Calculated properties

| compound | space group | system | theory | remark | result |
|---|---|---|---|---|---|
| LiRh3 | Imm2, orthorhombic | r2SCAN structure, axes a < c < b | r²SCAN + Boltzmann transport with a constant relaxation time | this method missed its lab check on Hall coefficients for a constant mean free path; so anisotropic that a polycrystal's value can lie far from the mean | ordinary Hall coefficient R0 at 295 K in a weak field parallel to a (negative for electron-like carriers) 0.641 ×10⁻¹⁰ m³/C; initial slope dρ_H/dB of the ordinary Hall resistivity for B ∥ b at 295 K (negative if electron-like) 0.892 ×10⁻¹⁰ m³/C; ordinary Hall coefficient R0 in the low-field limit (T = 295 K, H ∥ c, negative for electrons) 1.25 ×10⁻¹⁰ m³/C; ordinary Hall effect (OHE) coefficient averaged over orientations at 295 K (weak field, negative for electrons) 0.927 ×10⁻¹⁰ m³/C |
| cyclo[CCHCHCHCH](ads) on TiN(100), N/Ti-terminated | - | - | RPBE//rev-vdW-DF2 | the same calculation in rev-vdW-DF2 missed its lab check | formation energy referenced to gas-phase CH4 and H2 7.73 eV |
| gaseous Si(SH)3 | - | name: tris(sulfanyl)silicon | ωB97M-V//ωB97X-D3(BJ) | - | silicon 3p content of the orbital containing the added electron in the relaxed negative ion 39 %; sulfur 3p content of the orbital containing the added electron in the relaxed negative ion 30 %; silicon 3s content of the orbital containing the added electron in the relaxed negative ion 23 %; hydrogen 1s content of the orbital containing the added electron in the relaxed negative ion 5 %; RMS radius of the excess-electron orbital in the relaxed anion 2.1 Å |
| a-In–Ga–Zn–O with cation ratio In:Ga:Zn = 1:1:4 | - | Zn atom (neighbours O at 1.95, 1.97 and 2.01 Å; nearest metal Zn at 3.08 Å; 1.95 Å from the defect) with the most spin in its sphere at an O vacancy (charge +1; the missing O was bonded to 3 Zn; nearest metals Zn at 1.9 Å, Zn at 1.9 Å, Zn at 2.5 Å, Zn at 3.0 Å and Zn at 3.0 Å) | HSE06 on r²SCAN geometries | not checked against measurements; a learned potential made the glass; it may ionize in a larger cell; the isotropic part lacks core polarization; this form is never the stable one in HSE06 | zinc-67 isotropic hyperfine constant 287 MHz; ⁶⁷Zn hyperfine principal value (smallest in magnitude) 279 MHz; principal ⁶⁷Zn hyperfine coupling constant of intermediate magnitude 280 MHz; principal value of A(⁶⁷Zn) with the largest magnitude 303 MHz |
| gas-phase silylation Ta((CH3)3CN)(N(CH3)2)3 + Si2H6 → Ta((CH3)3CN)(N(CH3)2)2(SiH3) + SiH3N(CH3)2 | - | - | PBE0-D3(BJ)//ωB97X-D3(BJ) | not checked against measurements | 298 K activation enthalpy for the singlet channel measured from the separated-reactant asymptote 43.5 kJ mol⁻¹ |
| ligand-exchange pathway from TiI4 + SiH2Cl2 to TiHI3 + SiHCl2I in the gas phase | - | - | transition-state theory with Eckart tunneling on ωB97M-V//ωB97X-D3(BJ) | not checked against measurements | log10 of the ratio of reaction rate to collision rate at 100 °C in the high-pressure limit -21.3; log10 of the ratio of reaction rate to collision rate at 200 °C in the high-pressure limit -17.9; log10 of the ratio of reaction rate to collision rate at 300 °C in the high-pressure limit -15.7; log10 of the ratio of reaction rate to collision rate at 400 °C in the high-pressure limit -14.1 |
| the aqueous cleavage of the Si-N bond of Si(NHSiH3)2(NH2)-NHSiH3 (a cluster model of silicon nitride) by HF2⁻ | - | 3 further explicit waters, etchant at 1 mol/L, associative path | ωB97M-V/C-PCM//B3LYP-D4 | this method missed its lab check; in ωB97M-V/SMD it lies below a neighboring minimum, so is no barrier from that side | G_rel of the 3rd TS (H transfer, T = 25 °C, zero at separated reactants) 53.9 kJ mol⁻¹ |
| α-AlF3(01-12) with one extra AlF3 formula unit | - | reaction Al(HCOO)2* + F* → AlF(HCOO)2(g) at the added Al atom (originally bonded to 5 F), 1.92 nm² cell | HSE06-D3(BJ)//r²SCAN+rVV10 | not checked against measurements | desorption energy (E_des) of the etch product 4.05 eV |
| MgO | Fm-3m, cubic | F–B complex (FO–BMg), charge +1, Cs symmetry, local vibrational mode: the 2nd highest of 3 | DFT (r2SCAN) | its lab check passed, but had no case like this | harmonic vibrational frequency shift on substituting ¹⁰B for the defect's ¹¹B 24.0 cm-1 |
| amorphous In-Zn-O with In:Zn = 1:5 | - | O atom (bonded to 1 In and 3 Zn; 2.88 Å from the defect) at an O vacancy holding two H (charge 0; as two H on metals; the missing O was bonded to 1 In and 3 Zn; nearest metals Zn at 2.0 Å, Zn at 2.1 Å, In at 2.4 Å, Zn at 2.6 Å and Zn at 2.6 Å) | HSE06 on r²SCAN geometries | such values missed their lab check; a learned potential made the glass | ¹⁷O QCC (C_Q) -3.61 MHz |
| the first transition state in the aqueous cleavage of the Si-N bond of Si(NH2)3-NHSi(NH2)3 (a cluster model of silicon nitride) by water (helped by H3PO4) | - | 3 further explicit waters, etchant at 1 mol/L, associative path; at this point: Si-O forms | ωB97M-V/SMD//B3LYP-D4 | - | Wiberg bond order between the central Si and the leaving N 0.75; IAO net charge q(Si) of the central atom 1.73 e; partial charge on the leaving nitrogen from intrinsic atomic orbital analysis -1.20 e; bond order (Wiberg) of the nascent Si–O bond 0.19 |
| bare Ru(0001) slab | - | reaction Hf(OtBu)4 → Hf(OtBu)3* + OtBu* (Hf(OtBu)4 = tetrakis(tert-butoxo)hafnium) at a full inhibitor layer of bis(dimethylamino)dimethylsilane (bound by SiMe2(NMe2)2 → SiC6H17N2* + ½ H2; 1.9 per nm²), less one molecule per cell,, 1.57 nm² cell | optB88-vdW//r²SCAN+rVV10 | not checked against measurements | energy of the transition state with respect to the separated reactants 1.41 eV; activation barrier from the adsorbed state 3.11 eV; ΔE‡ shift of the TS level by the inhibitor (inhibited − uninhibited, best site on each) 3.33 eV |
| ethanethiol on the bare Cu2O(111) surface | - | coverage 0.81 per nm², intact | HSE06-D3//r²SCAN+rVV10 | not checked against measurements; distant slab atoms move, so it may depend on the cell's size; the surface is metastable, as it has a lower form | adsorption energy, negative when adsorption is favourable -1.78 eV |
| a single Mo adatom on Zr(0001) | - | - | RPBE | the same calculation in r2SCAN+rVV10 missed its lab check on barriers; the program warned about an electronic state; functionals disagree on its spin; the slab's magnetism may be an artefact | ΔE_hop, easy direction 0.340 eV; activation barrier for atomic exchange between the adatom and the surface layer 0.502 eV |
| near-interfacial regular In-O bond in model 2 of the amorphous SiO2/InGaZnO4 stack, both layers being amorphous | - | 0.4 Å into the amorphous SiO2 from interface 1, total charge 0, reaction: In-O + H2O → In-OH + H-O | r²SCAN + harmonic transition-state theory | one path at one site in one model; the bonds that change differ from those named; an end point may not be fully relaxed; the start differs between HSE06 and r2SCAN; only H's modes are counted, with one too many at the saddle; no tunnelling; not checked against measurements | hydrogen-to-deuterium isotope effect on the forward reaction rate at 125 °C 1.2; hydrogen-to-deuterium isotope effect on the forward reaction rate at 400 °C 1.1 |
| OH-terminated amorphous Al2O3 (7.2 OH nm⁻²) | - | reaction O-H* + MoOCl4 → O-MoOCl3* + HCl at a full inhibitor layer of bis(dimethylamino)dimethylsilane (bound by SiMe2(NMe2)2 + H* → SiC4H12N* + C2H7N; 1.8 per nm²), less one molecule per cell,, 1.11 nm² cell | r²SCAN+rVV10 | not checked against measurements; one patch of a glass that a learned potential made; the slab has a lower form | energy of the transition state with respect to the separated reactants -0.95 eV; activation barrier from the adsorbed state 0.10 eV; ΔE‡ shift of the TS level by the inhibitor (inhibited − uninhibited, best site on each) 0.32 eV |
| monoclinic HfO2 | P21/c, monoclinic | Be replacing Hf (BeHf), charge -2, C1 symmetry | HSE06 at r²SCAN's lattice | - | average Be–O bond length over 3 bonds to the defect Be 1.551 Å |
| OH-terminated amorphous SiO2 (4.1 OH nm⁻²) | - | reaction O-[C3H9Si]* + HfCp2Me2 → O-Hf(C5H5)2Me* + [C3H9Si]Me (HfCp2Me2 = bis(cyclopentadienyl)dimethylhafnium) at a full inhibitor layer of (dimethylamino)trimethylsilane (bound by SiMe3(NMe2) + H* → SiC3H9* + C2H7N; 2.8 per nm²), less one molecule per cell,, 1.45 nm² cell | HSE06-D3(BJ)//r²SCAN+rVV10 | not checked against measurements; an unconfirmed saddle; one patch of a glass that a learned potential made; the slab has a lower form | energy of the transition state with respect to the separated reactants 1.24 eV; activation barrier from the adsorbed state 2.10 eV |
| (Al, H) co-doped anatase TiO2 (1 Al_Ti + 1 H_i in 8 f.u.) | - | lowest arrangement found, stress-free, space group P1, the ideal anatase cell's axes a ≤ b | DFT-PBEsol | not checked against measurements | unit-cell edge length a 3.757 Å; b 3.765 Å; c-axis lattice constant 9.521 Å; volume per formula unit 33.66 Å³; largest cell-angle deviation Δθ_max from 90° 0.3 ° |
| amorphous InGaZnO4 | - | O atom (bonded to 2 In and 1 Ga; 3.35 Å from the defect) at interstitial H (charge -1; as H on metal; nearest metals Ga at 1.6 Å, Ga at 2.6 Å, In at 2.7 Å, Zn at 2.9 Å and Ga at 3.0 Å) | LAK on r²SCAN geometries | such values missed their lab check; a learned potential made the glass; usually not the lowest form at this charge | ¹⁷O QCC (C_Q) 5.50 MHz |
| gas-phase DEA reaction SbH2Br + e⁻ → SbH2⁻ + Br | - | - | CCSD(T)//ωB97X-D3(BJ) | not checked against measurements | thermochemical threshold at 0 K 1.30 eV |
| tetragonal polymorph of Hf0.5Zr0.5O2 (P42/nmc) with 3.12% of its cation sites taken by Al and 3.12% by Ta | - | stress-free, one quasi-random Hf15Zr15AlTaO64 cell | DFT (LDA) | the same calculation in r2SCAN+rVV10 missed its lab check | energy relative to the polar o-phase (Pca2_1) 26.4 meV per formula unit |
| H penetration into Cu(111) | - | 2.0 H atoms/nm², from its most stable site on the surface to that up to 2.15 Å deep | RPBE on rescaled rev-vdW-DF2 geometries | - | Ea (overall, without ZPE) 0.70 eV |
| organosilicate glass (SiCOH) with two methyl groups to three Si (modelled as Si27C18O45H54) | - | reaction Si-CH3 + H2S → Si-SH + CH4 of one molecule with one Si-CH3 bond, at one 1.84 Å bond picked as typical, with the attacked Si bonded to 3 O and 1 C, and the leaving C to 3 H and 1 Si at angles of 111°, 111° and 111° to the bond, with the molecule beside it, before it reacts | r²SCAN+rVV10 | the glass is a bond-switching model | internuclear distance r between the attacked silicon and the leaving carbon 1.83 Å; d(Si–S) between the attacked atom and the S from the molecule 4.96 Å; r(S_mol···H_transferred) 1.34 Å; leaving C–transferred H separation 4.51 Å |
| gas-phase dissociation Se(NHMe)2 → Se(NHMe) + NHMe | - | - | r²SCAN-D4//ωB97X-D3(BJ) | not checked against measurements | bond dissociation energy at 0 K 1.88 eV |
| Fe in place of Li at the 180° domain wall on (11-20) in R3c LiNbO3 | - | the Y wall, charge +2, defect at (0.25, 0.25, 0.25) of the non-polar parent's rhombohedral cell, one defect per 82 Å² of wall | r²SCAN+rVV10 | not checked against measurements; uncorrected for its images' field, which can attract the wall | domain-wall step barrier through the defect, easier direction 0.723 eV; activation energy for the domain wall to step through the defect (harder direction) 0.792 eV; Ea for domain-wall motion past the defect (overall, easy direction) 0.800 eV; maximum cumulative energy rise as the domain wall passes the defect, harder direction 0.829 eV |
| gas-phase oxidative addition of HCl to IrH(CO)3 to form IrH2Cl(CO)3 | - | - | ωB97M-V//ωB97X-D3(BJ) | - | Eckart tunneling coefficient of the highest-lying transition state at 100 °C 1.4; Eckart tunneling coefficient of the highest-lying transition state at 200 °C 1.2; Eckart tunneling coefficient of the highest-lying transition state at 300 °C 1.1; Eckart tunneling coefficient of the highest-lying transition state at 400 °C 1.1 |
| isolated system of one neutral hydrogen atom and one neutral strontium atom | - | lowest electronic state found, relative to the separate atoms | scalar-relativistic r²SCAN | not checked against measurements | interaction energy at a separation of 0.6 Å 65.42 eV; interaction energy at a separation of 0.7 Å 40.73 eV; interaction energy at a separation of 0.8 Å 26.36 eV; interaction energy at a separation of 0.9 Å 17.34 eV; interaction energy at a separation of 1 Å 11.46 eV; interaction energy at a separation of 1.1 Å 7.478 eV |
| [SbF(OH)3]⁻ anion in water | - | seesaw, singlet | B3LYP-D4/C-PCM with no outer waters | - | distance from the most positive H to its bonded O atom 0.972 Å; ZPE 103.3 kJ mol⁻¹; CN(Sb) 4 |
| saddle point of the gas-phase C6H5NH2 + Si(NH2)4 → NH3 + Si(NH2)3(NHC6H5) reaction | - | singlet path; second reactant: a molecular model of an amino group; surface modeled: silicon nitride | ωB97X-D3(BJ) | - | bond-forming Si···N distance 2.23 Å; Mayer bond order of the forming Si-N bond 0.48 |
| wurtzite AlN with Mg on 12.5% of the cation sites and Hf on 12.5% of the cation sites, with the dopants confined to every second basal plane | - | stress-free, Al36Mg6Hf6N48 cell | DFT-PBEsol | - | ε11^S (static, ⊥ c) 9.32; clamped static relative permittivity along the c axis 11.15 |
| bcc Mo(110) / D023 Al3Zr(114) junction | - | listed from the bottom up, matched at 16:2 surface cells, strained by up to 1.9%, each crystal's close-packed rows turned from the last one's by 15° | RPBE | the same calculation in r2SCAN missed its lab check; an idealized interface | work of adhesion between the lower Mo and the upper Al3Zr 3.00 J/m² |